compound; space group; method; remark; result
Al1 Br2 Cl4 Cs2 In1; I4/mmm; PBE; -; "hole mass (harmonic mean over directions) 0.928 m_e; highest zone-centre vibration of the computed cell 326.0 cm⁻¹"
Ba1 Hf4 O12 Pb1 Sr2; I4/mmm; LDA; doubtful; hole mass (harmonic mean over directions) 1.411 m_e
In2Al3As4P; Imm2; PBEsol; -; "hole mass (harmonic mean over directions) 0.351 m_e; energy of mixing from In2Al3P5 and In2Al3As5 in the Imm2 structure 0.133 meV/atom"
Cl6 Cs1 Ge2 Rb1; Pm; PBEsol; doubtful; hole mass (harmonic mean over directions) 2.127 m_e